{"formula": "La3AuGa3Ge2", "sg": "P31m", "case": "Zn replacing Au (Zn_{Au}), 1 in 6", "xc": "r²SCAN", "remark": "doubtful: the cells may differ in a second way, such as a distortion that only some of them made, so their differences needn't come from the stated change", "energy of substitution [eV]": 0.50}
{"formula": "ordered Ga0.125Al0.875Sb", "sg": "P3m1", "case": "In replacing Al (In_{Al}) (site 3 of 7), 1 in 21", "xc": "r²SCAN", "energy of substitution [eV]": 0.12}